Calculated properties

Within transition-state theory on r²SCAN+rVV10, the etch step (*Si)SiF3 → *SiF + SiF2(g) (SiF2 leaving; once the site has reacted with 2 F2) on Si(111), with one F on each top Si atom (1.15 nm² cell) (remark: this method missed its lab check on barriers; an adsorbed atom starts beneath the surface; the products lie above the transition state; the saddle may be that of another motion) is found to have a log10 of the barrier-crossing rate constant in s⁻¹ at 25 °C of -18.5, a log10 of the barrier-crossing rate constant in s⁻¹ at 250 °C of -4.8 and a log10 of the barrier-crossing rate constant in s⁻¹ at 600 °C of 2.6. The reaction H* + H* → H2(g) (recombinative desorption) at two top atoms that surface each other across a trough (Ge-H and Ge-H) on hydrogen-terminated Si(110) surface (1.25 nm² slab cell) was studied in transition-state theory on HSE06-D3(BJ)//r²SCAN+rVV10 (remark: r2SCAN+rVV10 missed its lab check on barriers), where its log₁₀ of the first-order rate constant for barrier crossing at 400 °C, in s⁻¹ equals 0.8, its log₁₀ of the first-order rate constant for barrier crossing at 600 °C, in s⁻¹ equals 4.0, its log₁₀ of the first-order rate constant for barrier crossing at 800 °C, in s⁻¹ equals 6.0 and its log₁₀ of the first-order rate constant for barrier crossing at 1000 °C, in s⁻¹ equals 7.4.